{"compound": "surface reaction CH2CCN* → CH2CC* + N* over θ-CuAl2(101) (Al/Cu termination)", "method": "harmonic transition-state theory on RPBE//rev-vdW-DF2", "remark": "the surface itself rearranges", "log10(k_rev/s⁻¹) at 300 °C, per site at unit coverages": 0.2}
{"compound": "reaction AlH(Cp)* → AlH* + (Cp)* on Al/Ru-terminated RuAl(110)", "method": "harmonic transition-state theory on RPBE//rev-vdW-DF2", "log10(k_rev/s⁻¹) at 300 °C, per site at unit coverages": 9.2}
{"compound": "scission of surface-bound CH3C(CH)NC into surface-bound CH3CCH and CN on the Ni/Si termination of NiSi(111)", "method": "harmonic transition-state theory on optB88-vdW//rev-vdW-DF2", "remark": "the same calculation in rev-vdW-DF2 missed its lab check on barriers", "log10(k_rev/s⁻¹) at 300 °C, per site at unit coverages": 2.6}
{"compound": "elementary step RuCl2(CO)3* + Al* → RuCl(CO)3* + AlCl* on Ru(0001)", "method": "harmonic transition-state theory on r2SCAN+rVV10//rev-vdW-DF2", "remark": "the same calculation in rev-vdW-DF2 missed its lab check on barriers; a ligand is bound by another atom than usual", "log10(k_rev/s⁻¹) at 300 °C, per site at unit coverages": 0.7}
{"compound": "the reaction Si2H6* → 2 SiH3* on Si-terminated C54-TiSi2(111) precovered with 5.9 I per nm²", "system": "1.36 nm² cell", "method": "harmonic transition-state theory on RPBE//rev-vdW-DF2", "remark": "the surface itself rearranges; the layer has a lower arrangement that the search missed; the saddle has no imaginary mode on a rigid slab; the layer rearranges into a higher form than its reference, and a lower one may exist", "log10(k_rev/s⁻¹) at 300 °C, per site at unit coverages": -2.1}
{"compound": "reaction Al(EtCp)I2* → AlI2* + (EtCp)* on Al/Ir-terminated IrAl(110)", "method": "harmonic transition-state theory on rev-vdW-DF2", "remark": "this method missed its lab check on barriers; further bonds break past the saddle", "log10(k_rev/s⁻¹) at 300 °C, per site at unit coverages": 7.6}
{"compound": "Si2H6* → 2 SiH3* step on MoSi2(112) (tetragonal, Si-terminated) at an Mo precoverage of 19.4 atoms per nm²", "system": "A = 1.24 nm²", "method": "harmonic transition-state theory on rev-vdW-DF2", "remark": "this method missed its lab check on clean surfaces' barriers; the surface itself rearranges; an adsorbed state may be short-lived; the layer rearranges into a lower form than its reference; the path may rise further; only an estimate, as no saddle converged; further bonds break past the saddle", "log10(k_rev/s⁻¹) at 300 °C, per site at unit coverages": -6.3}
{"compound": "surface step Si3H8* → SiH3SiH2SiH2* + H* on the Ni termination of δ-Ni2Si(100) (cell axes b < a < c) covered beforehand with 5.7 CO per nm²", "system": "A = 1.05 nm²", "method": "harmonic transition-state theory on r2SCAN+rVV10//rev-vdW-DF2", "remark": "the same calculation in rev-vdW-DF2 missed its lab check on clean surfaces' barriers; the layer rearranges into a higher form than its reference, and a lower one may exist", "log10(k_rev/s⁻¹) at 300 °C, per site at unit coverages": 9.0, "base-10 logarithm of the reaction probability per incident gas molecule at 300 °C, if not blocked by the layer": 0.0}
{"compound": "the reaction SiHI2* → SiI2* + H* on Si-terminated HfSi(210) (axes b < c < a)", "method": "harmonic transition-state theory on optB88-vdW//rev-vdW-DF2", "remark": "the same calculation in rev-vdW-DF2 missed its lab check on barriers", "log10(k_rev/s⁻¹) at 300 °C, per site at unit coverages": 10.4}
{"compound": "elementary step SiH2I2* → SiH2I* + I* on RuSi(110) (CsCl structure, Ru/Si termination) precovered with 7.2 Cl nm⁻²", "system": "A = 0.97 nm²", "method": "harmonic transition-state theory on RPBE//rev-vdW-DF2", "remark": "the layer rearranges into a higher form than its reference, and a lower one may exist; the surface itself rearranges; only an estimate, as no saddle converged", "log10(k_rev/s⁻¹) at 300 °C, per site at unit coverages": 5.1}
{"compound": "reaction Si2H6* + Cl* → SiH3SiH2* + HCl* on Si-terminated MnP-type RhSi(011) (axes b < a < c) precovered with 8.8 Cl per nm²", "system": "A = 1.58 nm²", "method": "harmonic transition-state theory on r2SCAN+rVV10//rev-vdW-DF2", "remark": "the same calculation in rev-vdW-DF2 missed its lab check on clean surfaces' barriers; an adsorbed state may be short-lived; DFT didn't follow the whole path", "log10(k_rev/s⁻¹) at 300 °C, per site at unit coverages": 3.6}
{"compound": "the reaction TaI* → Ta* + I* on Si-terminated TaSi2(10-12) precovered with 15.7 Si per nm²", "system": "1.53 nm² cell", "method": "harmonic transition-state theory on optB88-vdW//rev-vdW-DF2", "remark": "the same calculation in rev-vdW-DF2 missed its lab check on clean surfaces' barriers; the surface itself rearranges; the layer rearranges into a lower form than its reference; an adsorbed state may be short-lived; counts from the reactant's rearranged layer; the top may be too high, as its layer is in a higher form than the reactant's; the layer is metastable", "log10(k_rev/s⁻¹) at 300 °C, per site at unit coverages": 9.0}